{"compound": "PaTcSiH2", "space_group": "Cmcm, No. 63", "method": "r2SCAN", "states at the Fermi level per eV per atom of its element (Pa 6d)": 0.59, "states at the Fermi level per eV per atom of its element (Pa 5f)": 1.32, "states at the Fermi level per eV per atom of its element (Tc 4d)": 0.62, "states at the Fermi level per eV per atom of its element (Si 3p)": 0.15, "states at the Fermi level per eV per atom of its element (H 1s)": 0.017}
{"compound": "CeS2Cl5", "space_group": "P1", "method": "r²SCAN+rVV10", "magnetisation [T]": 0.052}